DFT results

- Cd1 Cl2 H2 O2 Pb1 (P3m1): mBEEF electron effective mass m* 0.40 m_0